Computed values

formula	symmetry	case	method	remark	computed band gap [eV]	expt.
NiBi2	C2/m, #12	under biaxial strain of -0.8% in the (001) plane	DFT-PBEsol	-	0.00	-
YInGa4N6	Cm, #8	under biaxial strain of +3.6% in the (010) plane	PW91	-	1.10	-
WTeS6	P4/mmm	-	DFT-PBE	-	0.00	-
K4ZnP2	R-3m, #166	-	HSEsol	-	1.62	-
Zn2SSe	P3m1, #156	under biaxial strain of +2% in the (0001) plane	RPBE	-	1.36	-
Ga2Al3P3As2	Cm	-4.5% biaxial strain in the (100) plane	DFT-r2SCAN	-	1.18	-
kochkarite (PbBi4Te7)	-	at 4 gigapascals	B3LYP	doubtful: the step to a band edge, which was taken from another method's bands, may not hold here	0.95	PbBi4Te7 (P-3m1) at ambient pressure: band gap 0.2 eV
TiNb2TaC4	P2/m, #10	under biaxial strain of +1.6% in the (010) plane	DFT-r2SCAN	-	0.00	-
ZnCd3Te4	P-43m, #215	-	WC	-	0.82	-
W2Mo2Se3Te5	P3m1, #156	-	HSEsol	-	1.01	-
TiMo2SnS8	C2/m, #12	+2.25% [100] uniaxial strain, lateral dimensions fixed	DFT-r2SCAN	-	0.00	-
L21 Cu2CoSn	-	-	optB86b-vdW	-	0.00	-
zinc-blende CdS	F-43m, #216	+1.5% [111] uniaxial strain, lateral dimensions fixed	revPBE+D3	-	1.38	unstrained CdS (cubic, F-43m): band gap 2.5 eV (direct)
Al2AsP	R3m, #160	under biaxial strain of +1% in the (11-20) plane	DFT-PBEsol	-	1.12	-
YGa3	Pm-3m, #221	at 10 gigapascals	DFT-PBE	-	0.00	-
WTiO4	Cmmm, #65	uniaxial strain ε = +1% along [010]	DFT-PBE	-	0.00	-